Calculated properties

We ran r2SCAN+rVV10 on Mg₃TeS₂ (Cmc2₁) and found that its formation energy is -1.43 eV/atom.
We ran r2SCAN on Y₃MnC₄ (Immm) and found that its formation energy is -0.35 eV/atom.
We ran r2SCAN+rVV10 on ZrNbMoS₅ (P-1) and found that its formation energy is -1.30 eV/atom.
When Sb₂F₅ (C2) is calculated with r2SCAN+rVV10, the formation energy is -2.38 eV/atom.